LAK on r2SCAN geometries gives an O atom (bonded to 1 In, 1 Ga and 1 Zn at 1.89 to 2.14 Å) in reduced-density amorphous InGaZnO4 (ρ = 5.53 g cm⁻³) (defect-free, quenched sample 7) (remark: such values missed their lab check; a learned potential made the glass) a quadrupole coupling C_Q of ¹⁷O of 4.12 MHz.
HSE06 on r2SCAN geometries gives an O atom (bonded to 1 In and 3 Zn; to 1 In and 4 Zn without the defect; 2.91 Å from the defect) at an O vacancy holding one H (charge -1; as H on metal; the missing O was bonded to 2 In, 1 Ga and 1 Zn; nearest metals Zn at 1.9 Å, Ga at 2.0 Å, In at 2.1 Å, In at 2.4 Å and Ga at 3.4 Å) in non-crystalline In–Ga–Zn oxide with [In]:[Ga]:[Zn] = 3:1:2 (remark: such values missed their lab check; a learned potential made the glass; it may ionize in a larger cell; metals trap two of the electrons, and in HSE06 such forms are almost never as stable as charge +1) a quadrupole coupling C_Q of ¹⁷O of 1.78 MHz.